First-principles data

| compound | space group | functional | elastic-constant Debye temperature T_D [K] |
|---|---|---|---|
| SrCaAu2As2 | Imm2, No. 44 | optPBE-vdW | 217.7 |
| GaAlBAs3 | P3m1, No. 156 | DFT (PBEsol) | 401.7 |
| CsScS2 | R-3m, No. 166 | DFT (PBEsol) | 315.6 |
| Li2BaCaAs2 | P-3m1, No. 164 | DFT (PBEsol) | 328.5 |